Computed values

Within DFT-HSE06, 2H-SiGe is found to have a calculated smallest direct gap of 1.192 eV. GeSiC2 (R3m) was studied in optB88-vdW, where its calculated smallest direct gap equals 2.895 eV. hexagonal HfSiC₂ (P6₃mc, no. 186) ((0001)-plane biaxial strain: +0.8%) was studied in DFT-PBE, where its hole mass (harmonic mean over directions) equals 0.462 m_e. In experiments on SiC (P63mc), the band gap is 3.26 eV (4H, indirect). 4H-SiC (initial space group P63mc, form 1) was studied in HSE06@PBE, where its calculated band gap equals 3.16 eV.